ZnInSb [Pnma] by r²SCAN+rVV10 → band centre from the Fermi level (filled shells, Sb 5s) -9.28 eV, electrons per atom (filled shells, Sb 5p) 4.0, band centre from the Fermi level (filled shells, Sb 5p) -2.87 eV
Tl₂YGaBr₆ [R3] by r²SCAN+rVV10 → distance to the next valence band 0.78 eV